Compound	Symmetry	Case	Method	Remark	Result
monoclinic Nb₂VC₂ (niobium vanadium carbide)	C2/m	-	PET-MAD-S 1.6 (machine-learned potential)	without LO-TO splitting	highest optical phonon frequency at Γ 701 cm⁻¹
BaFe₂H₆ (barium iron hydride)	-	(101̄1) thin film, ≈9-Å-thick layer, indices in the ordered crystal's lattice basis	optPBE-vdW	-	DOS near E_F (about ±0.2 eV) 0.193 states/eV per atom; spin polarisation in the vicinity of the Fermi level -24.06 %; largest single-site spin moment (m_max) 2.686 μB
orthorhombic Ga₄NP₂Sb	Fmm2	-	r²SCAN	-	cell volume per atom 19.2 Å3/atom
trigonal ordered Cs₁.₅Rb₀.₅KSb	P3m1	substitutional calcium impurity at the potassium site (CaK) (site 1 of 2), 1/8 substitution	r2SCAN+D4	doubtful: the moment doesn't fit the electron count, so bands are partly filled on this k-mesh	M_tot per cell 0.750 μB; largest single-site spin moment (m_max) 0.098 μB
Hf2ZrS4Se2	P3m1	-	HSE06+D3(BJ)	-	theoretical maximum gap around the Fermi energy 1.280 eV; theoretical gap between the highest occupied and lowest unoccupied levels 1.280 eV
orthorhombic Ti₃MoRh intermetallic	Cmcm	(001) surface plane, 8.8-Å-thick slab	vdW-DF-C09	-	DOS near E_F (about ±0.2 eV) 0.927 states/eV per atom
monoclinic Ag₂In₂GeO₆	C2/m	neutral vacancy on the oxygen sublattice (VO) (4-fold site), 33-atom cell, chemical potentials of the pure elements	MACE-MPA-0 (machine-learned potential)	-	ΔE_f 3.59 eV
VSn2S6	R-3	sheet, 1 layer	BEEF-vdW	-	formation energy from the elements -0.46 eV atom⁻¹